1. PbIr₃ (Pm-3m): MACE-MPA-0 (machine-learned potential) (remark: without LO-TO splitting) highest optical phonon frequency at Γ 138 1/cm
2. ZnCdS₂ (P3m1), (11-20)-plane biaxial strain: +1.5%: PBEsol+D3 effective mass of electrons 0.14 m0